DFT results

PET-OMat-S (machine-learned potential) gives SnGe2Si5 (Amm2) a G_H of 46.08 GPa, a VRH Young's modulus of 113.3 GPa, an alloy formation enthalpy from the Amm2 parent compounds Ge3Si5 and Sn3Si5 of 8.275 meV atom⁻¹, a Poisson's ratio ν_H in the Hill approximation of 0.229, a calculated Vickers hardness (empirical relation) of 6.957 GPa and an isotropic aggregate V_P of 5.986 km/s.

MACE-MPA-0+D3(BJ) (machine-learned potential) predicts that KRbSn2O3 (R-3m) has a second-order elastic constant C44 of 11.62 GPa, a highest zone-center phonon frequency of the computed cell of 610.1 1/cm, a Poisson's ratio ν_H in the Hill approximation of 0.208, an isotropic aggregate V_P of 3.419 km/s, a speed of sound (shear waves, polycrystal) of 2.075 km/s and a θ_D from elastic constants of 239.8 K.

PET-OMAD-S (machine-learned potential) predicts that SnSiC2 (R3m) has a mean atomic volume of 13.1 Å^3/atom.

r2SCAN predicts that the (111) surface of Ru2P (Fm-3m) (9.5 Å film) has a nearest-neighbor distance averaged over all atoms of 2.369 Å, a geometric slab thickness excluding atomic radii of 7.770 Å and a shortest interatomic distance d_min of 2.366 Å.

PBE gives VTaC2 (P4/mmm) a density of states within about 0.4 eV of the Fermi energy of 0.523 states/eV per atom.

AM05 gives a neutral missing Na atom (VNa) in sodium chloride (sodium-rich, 32 atoms/cell) (remark: doubtful: it includes the strain energy of another functional's geometry) a defect formation energy of 4.91 eV.

HSE06 gives the (010) TaVO5 surface (P21/m) (9.3 Å thick) a theoretical direct gap E_g,dir of 2.593 eV.

PBE gives Li substituting for Zn (site 5 of 5) in HgZn5S5Te (P3m1) (1 in 15) a lattice parameter along the a axis of 3.934 Å, a c of 20.08 Å, an average distance from the impurity site to the 4 nearest atoms of 2.427 Å and a relative variation of the volume per atom of -0.519 %.

r2SCAN gives CuAg2TeS3I (Cm) (remark: doubtful: it includes the strain energy of another functional's geometry) a ΔH_f of -0.18 eV atom⁻¹.

r²SCAN+D3(BJ)-ATM gives LaBr2Cl (Pm) a highest zone-center phonon frequency of the computed cell of 217.9 1/cm.

SCAN gives PtPdNi2Si3Ge (Pm) a density of states within about 0.4 eV of the Fermi energy of 0.257 states/eV per atom.

r2SCAN gives In2GaP3 (P3m1) a theoretical largest energy gap near the Fermi level of 0.979 eV and a theoretical gap between the highest occupied and lowest unoccupied levels of 0.979 eV.

mBJ predicts that N substituting for O (site 2 of 3) in In2Si2O7 (C2/m) (14.3% N) has a theoretical gap between the highest occupied and lowest unoccupied levels of 3.487 eV.

PBEsol+U gives the (0001) corundum vanadium sesquioxide surface (4.7 Å thick) (remark: doubtful: it includes the strain energy of another functional's geometry) a surface energy γ of 1.91 J m-2.

PBEsol predicts that SnSiO4 (P-421m) has a mean atomic volume of 9.9 Å^3/atom.

PBEsol predicts that the (110) Si3C2Ge surface (C2221) (13.6 Å thick) has an E_vac − E_VBM of 4.77 eV.

rigid-ion Morse (force field) predicts that the (11-20) surface of MgZnO2 (P-6m2) (3.5 Å film) has a surface energy γ of 1.12 J m-2.

PBEsol predicts that Pt substituting for Ni (9-fold site) in Ni2Al5 (P63/mmc) (1 in 8) has a density of states within about 0.4 eV of the Fermi energy of 0.341 states/eV per atom.

PBEsol predicts that Mg substituting for Ga in Ga2Al5As7 (P1) (1 in 4) has an energy of substitution of 0.52 eV.

rSCAN predicts that GaP (I-4m2) (under +2.4% of biaxial strain in the (001) plane) has a theoretical largest energy gap near the Fermi level of 1.414 eV and a theoretical gap between the highest occupied and lowest unoccupied levels of 1.414 eV. In experiments on unstrained GaP (zincblende, F-43m), the band gap is 2.2 eV (300 K).

PBE predicts that chromium niobate (I-4m2) has a net magnetic moment μ of 0.50 μB/atom.

PET-OMat-S (machine-learned potential) gives Sn3Si5 (P-43m) a mean atomic volume of 25.8 Å^3/atom.

r²SCAN+D3(BJ)-ATM+SOC gives Mo3VS8 (Pmm2) a density of states within about 0.4 eV of the Fermi energy of 0.229 states/eV per atom.

PBE predicts that a neutral O interstitial (O_i) in RuRh (R-3m) (32-atom supercell) has a greatest distance moved by any host atom of 0.189 Å.